DFT results

| crystal | symmetry | system | method | remark | result |
|---|---|---|---|---|---|
| amorphous Si3N4 surface with 4.3 NH2 nm⁻² and 4.3 NH nm⁻² | - | 1,2,4-triazole adsorbed, 1.16 nm² supercell | r2SCAN+rVV10 | one patch of a glass that a learned potential made; the slab has a lower form | change in surface dipole moment per simulation cell upon adsorption (positive when its positive end faces outward) -0.25 e Å; zero-point energy correction to the adsorption energy 0.04 eV; entropy change upon adsorption within the harmonic approximation, T = 250 °C, p = 1 bar -171 J/(mol K) |
| AlN(10-10) fully covered with Al–NH2 and N–H groups (one adsorbate per top-layer Al or N) | - | band of the rock of NH2 bonded to Al (mixed with the wag of NH2 bonded to Al; the lower in wavenumber of 2 such; 4 modes per cell) at the reacting site after the step N-H* + HfCl4 → N-HfCl3* + HCl, cell area 0.9 nm² | r2SCAN+rVV10 | not checked against measurements; noisy force constants; the product may have lower forms; less sure, as it couples to atoms that were held | absolute IR intensity A per cell (E-field perpendicular to the surface) 1.9 km/mol |
| OH-terminated a-SiO2, 4.1 OH/nm² | - | etch step (*O)SiF3 + HF(g) + H2O(g) → *OH + H2O(g) + SiF4(g) (HF breaking the last Si-O back bond, with H2O as the proton's relay; once the site has reacted with 2 HF), Si site, starting bonds (Å): F 1.57, F 1.57, F 1.57, O 1.59, cell 1.45 nm² | transition-state theory on r2SCAN+rVV10 | this method missed its lab check on barriers; one patch of a glass that a learned potential made; one site of one small amorphous model; the products lie above the transition state; the surface is metastable, as it has a lower form | base-10 logarithm of the forward rate constant in s⁻¹ at 25 °C, with the adsorbed state as the initial state 3.3; base-10 logarithm of the forward rate constant in s⁻¹ at 250 °C, with the adsorbed state as the initial state 7.4; base-10 logarithm of the forward rate constant in s⁻¹ at 600 °C, with the adsorbed state as the initial state 9.6 |
| pristine W(100) | - | recoil ejection of W from the surface, 8.911 eV of kinetic energy imparted along the outward normal to the outermost W, bound to the surface by 9 W–W bonds, 0.80 nm² supercell at 0 K, one MD run | r2SCAN molecular dynamics | - | perpendicular kinetic energy E⊥ of W at 17.16 fs 7.82 eV; perpendicular kinetic energy E⊥ of W at 37.05 fs 5.98 eV; perpendicular kinetic energy E⊥ of W at 60.09 fs 4.33 eV; perpendicular kinetic energy E⊥ of W at 82.45 fs 3.24 eV; perpendicular kinetic energy E⊥ of W at 114.15 fs 2.21 eV; perpendicular kinetic energy E⊥ of W at 150.06 fs 1.49 eV |
| bare Ru(0001) surface | - | surface Ru atom (bonded to 9 Ru, and to W of the adsorbate; 0.2 Å above the adsorbate-free surface's top heavy atom) beside the adsorbed product of the step WF5* → WF4* + F* (earlier: WF6 dissociates at its bond to F), surface coverage 0.99 nm⁻² | r2SCAN on r2SCAN+rVV10 geometries | the product may have lower forms | initial-state Bader charge of Ru (no core hole) -0.29 e; Q_Bader of Ru (final state, incl. core-hole charge) -0.57 e |
| amorphous In-Zn-O with In:Zn = 1:3 | - | metal with a share of the trapped electrons at interstitial H (charge -1; with two electrons trapped on metals) | HSE06 on r2SCAN geometries | such values missed their lab check; a learned potential made the glass; most sites may ionize in a larger cell; some sites include a lasting rearrangement of the glass; most sites are probably less stable than at charge +1 | mean abs(C_Q) of ⁶⁷Zn for 9 sites with Zn as that atom 20.4 MHz; lowest absolute value of C_Q(⁶⁷Zn) across 9 Zn-occupied sites 11.7 MHz; maximum magnitude of the ⁶⁷Zn quadrupolar coupling constant C_Q over 9 sites where that atom is Zn 35.3 MHz; 1σ spread in the magnitude of C_Q(⁶⁷Zn) across 9 Zn sites 7.9 MHz |
| Mo(CH3NCH2)* → Mo* + CH3NCH2* on the Mo(111) surface | - | - | RPBE//rev-vdW-DF2 | this method puts whole depositions too far uphill | ΔE_rxn (species adsorbed separately) 0.01 eV |
| Al(CH3)ClF(ads) → Al(CH3)F(ads) + Cl(ads) on Al-terminated γ-TiAl(110) | - | - | r2SCAN+rVV10//rev-vdW-DF2 | this method puts whole depositions too far uphill; the slab's lower magnetic state isn't used | ΔE_rxn (species adsorbed separately) 0.27 eV |
| VSi2 | P6222, No. 180 | random distribution of Si on the V sublattice, defect-to-lattice-site ratio 12.2:100, corresponding to 37% of the vanadium positions | GGA-PBEsol | the lattice partly rebuilt itself on relaxing; not fully relaxed | typical nearest-neighbor distance d(V–V) 3.11 Å; typical shortest V–Si distance for each V atom 2.47 Å; typical nearest-neighbor distance d(Si–Si) 2.45 Å |
| solid SiCl4 | - | molecular crystal, space group P21/c, 4 formula units per primitive cell, hypothetical packing copied from the Ge analogue | r2SCAN+rVV10//rev-vdW-DF2 | the same calculation in rev-vdW-DF2 missed its lab check on differences between like compounds; melting and decomposition are ignored | log10(p_vap/Pa) at -100 °C -0.4; log10(p_vap/Pa) at -50 °C 2.6; log10(p_vap/Pa) at 0 °C 4.5; log10(p_vap/Pa) at 25 °C 5.2; temperature for a sublimation pressure of 1 Torr 213 K |
| InGaZnO4 in the amorphous phase | - | Zn atom (neighbours O at 2.01, 2.03, 2.06 and 2.09 Å; H at 1.90 Å; nearest metal Zn at 2.86 Å; 1.9 Å from the defect) at an O vacancy holding one H (charge +1; as H on metal; the missing O was bonded to 1 In, 2 Ga and 1 Zn; nearest metals Zn at 2.0 Å, Ga at 2.2 Å, In at 2.3 Å, Zn at 3.3 Å and Ga at 3.4 Å) | r²SCAN | such values missed their lab check; a learned potential made the glass; includes a lasting rearrangement of the glass | ⁶⁷Zn NMR quadrupolar coupling parameter C_Q 13.1 MHz; asymmetry parameter η of the electric field gradient tensor 0.68 |
| the Σ19 (32-50) twin boundary in WC-type WC | - | - | GGA-PBEsol | not checked against measurements | γGB 3.670 J m⁻² |
| cubic BN | - | nitrogen vacancies, charge state +3 | GGA-PBEsol | a lower structure may have been missed; this charge state may not be the stable one | distance from the vacancy site to its 4 nearest B neighbors 1.91 Å |
| Si–Si bond cleavage by water in the presence of aqueous ethylenediamine in the Si model cluster Si(SiH3)2(OH)-SiH3 | - | 1 M etchant, 3 more waters treated explicitly, associative channel | r2SCAN-D4/SMD//B3LYP-D4 | this method missed its lab check | product-complex free energy at 25 °C, referenced to the free reactants -81.3 kJ/mol |
| aqueous oxidation of the Ge-Ge bond of Ge(SiH3)2(OH)-GeH3 (a cluster model of SiGe) by HO2⁻ | - | 3 additional explicit water molecules, 1 M etchant, single-step oxidation | ωB97M-V/SMD//B3LYP-D4 | this method missed its lab check; ωB97M-V's barriers for Ge and SiGe are far above those from measured etch rates | Gibbs free energy barrier at 25 °C (largest rise from the reactants or any preceding minimum) 79.6 kJ/mol; log10(k_Eyring/s⁻¹) per bond at 25 °C with 1 mol/L etchant -1.2; Eyring log(k2/M⁻¹ s⁻¹) per bond at 25 °C and infinite dilution -1.2 |
| a free-standing (001) film of 6 cation layers cut from polar orthorhombic (Pca21) HfO2 | - | polar axis c, 1×2 cell, with 3 × (OH⁻ added on the positive face and H⁺ added on the negative face) per 52 Å² cell | one-shot HSE06 on r2SCAN+rVV10 orbitals and geometries | not checked against measurements; sensitive to the arrangement of H; the k-mesh can miss a band edge | ionisation energy of the positively polarised face 7.94 eV; VBM depth below the vacuum level of the negative polar face 7.21 eV; electron affinity E_vac − EC on the side with positive bound polarization charge 2.37 eV; electron affinity of the negative polar surface 1.64 eV; calculated Eg (counting any surface states) 5.57 eV |